| compound | symmetry | functional | mean atomic volume [A^3/atom] |
|---|---|---|---|
| LuAlCO | R3̄m | r²SCAN | 13 |
| Cs3CuPdS4 | Cmcm | r²SCAN | 32 |
| ordered SnSe₀.₅S₀.₅ | R3m | r²SCAN | 27 |
| IBrCl | P2₁/c | r2SCAN+rVV10 | 33 |
| Rb2Na5CaH4 | P4/mmm | r²SCAN | 29 |
| CrBe4C3 | R-3m | r²SCAN | 7 |
| Cu₂BeGeS₄ | I4̄2m | r²SCAN | 17 |
| ThTe3 | P21/m | r2SCAN+rVV10 | 36 |